Computed values

* Al2 Cu1 Ni1 in P4/mmm, (001)-plane biaxial strain: +2%, cell clamped out of plane: DFT (LDA) density of states within about 0.2 eV of the Fermi level 0.237 states/eV per atom, mean Fermi velocity 9.132 10⁵ m/s, energy relative to the unstrained cell 9.879 meV/atom, mean in-plane stress, positive in tension 6.509 GPa